DFT results

At the HSE06-D3(BJ)//r²SCAN+rVV10 level, the etch step (*O)2SiF2 + HF(g) + NH3(g) → (*O)SiF3 + *OH + NH3(g) (HF breaking the Si-O back bond, with NH3 as the proton's relay) on OH-terminated a-SiO₂, 4.1 OH/nm² (initial bond lengths at one Si site: Si–F 1.58 and 1.58 Å, Si–O 1.59 and 1.61 Å, cell area 1.45 nm²) (remark: not checked against measurements; a proton is already shared or passed in the adsorbed state; one patch of a glass that a learned potential made; one site of one small amorphous model; the reference surface relaxed to a lower form; the surface is metastable, as it has a lower form) shows a total co-adsorption energy of the two molecules in the initial state, negative for binding of -1.54 eV. At the RPBE//rev-vdW-DF2 level, MoCl₂(ads) → MoCl(ads) + Cl(ads) on Si-terminated Mo₅Si₃(110) (remark: the barrier may be too low, as DFT didn't follow the whole path) shows an activation energy (Ea) relative to the adsorbed reactant state of 0.89 eV. At the rev-vdW-DF2 level, Br_ad on free-standing ML 2H-MoSe₂ (remark: such values missed their lab check) shows a charge-state transition level (0/+) referenced to the VBM of -0.15 eV, a donor ionization energy (0/+) of 1.64 eV, an absolute (+1/0) transition level (vacuum level = 0) of -5.68 eV, an acceptor ionization energy (−/0) of 0.67 eV, a charge-state transition level (−/0) under the CBM of 0.82 eV and an absolute (0/-1) transition level (vacuum level = 0) of -4.86 eV. At the DD-PBE0 level, a single H trapped at an O vacancy in amorphous In–Sn–O with an In:Sn cation ratio of 9:1 (EF at the conduction band edge, referenced to half the total energies of O₂ and H₂) (remark: a learned potential made the glass; not checked against measurements; some of its traps are shallow in r2SCAN, and may ionise in a larger cell) shows a σ(E_f) over sites, q = +1 of 0.51 eV. At the DFT (r2SCAN) level, the Si-Cl pair (Si on Ru's site and Cl off-centre on a vacant Ru site) in Ru in P63/mmc (96-site supercell, 3.61 Å apart, on lattice sites 3.79 Å apart, sharing 2 host neighbours, Cl beside 3 Ru) shows a change in relaxation volume upon pair formation of -0.1 Å³, a greatest distance moved by a host atom of 0.10 angstrom, a Si Bader charge of 0.32 e, a minimum Si-Ru distance of 2.63 angstrom, an off-centre shift of silicon relative to its lattice site of 0.03 angstrom and a Cl Bader charge of -0.47 e. At the harmonic transition-state theory on optB88-vdW//rev-vdW-DF2 level, the F-transfer step from adsorbed BH₂F to the Rh(100) surface, BH₂F* → BH₂* + F* (remark: the same calculation in rev-vdW-DF2 missed its lab check on barriers; the path may rise further; only an estimate, as no saddle converged; further bonds break past the saddle) shows a log10 of the forward rate constant in s⁻¹ at 200 °C of 12.3, a log10 of the forward rate constant in s⁻¹ at 300 °C of 12.2, a log10 of the forward rate constant in s⁻¹ at 400 °C of 12.2, a log10 of the reverse rate constant in s⁻¹ at 300 °C, per site at unit coverages of 4.3 and a log10 of the reaction probability per incident gas molecule at 300 °C of -0.4. At the LAK on r²SCAN geometries level, a Ga atom (bonded to 5 O; 3.98 Å from the defect) at an O vacancy holding one H (charge -1; as H on metal; the missing O was bonded to 2 Ga and 1 Zn; nearest metals Ga at 1.5 Å, Ga at 1.5 Å, Zn at 2.1 Å, Zn at 3.5 Å and Zn at 3.6 Å) in amorphous In-Ga-Zn oxide (In:Ga:Zn = 1:4:1) (remark: such values missed their lab check; a learned potential made the glass; metals trap two of the electrons, and in HSE06 such forms are almost never as stable as charge +1) shows a nuclear quadrupole coupling constant C_Q of ⁷¹Ga of -22.9 MHz. According to DD-r²SCAN, W on Hf's site next to interstitial H in HfZrO4 in Pc (net spin 0 μB at charge +3 and 1 μB at charge +2) (remark: the pair isn't bound at some charges; such values missed their lab check) has an emission FWHM at 0 K for electron capture in charge state +3 of 0.52 eV.